Calculated properties

Formula, System, Theory, Remark, "E_seg at the most favorable segregation site, relative to a substitutional site in bulk Mo (negative if bound) [eV]"
Ti-doped Σ5 (001) twist grain boundary in bcc Mo, one solute atom per 0.99 nm², GGA-PBEsol, the same calculation in r2SCAN missed its lab check, 0.18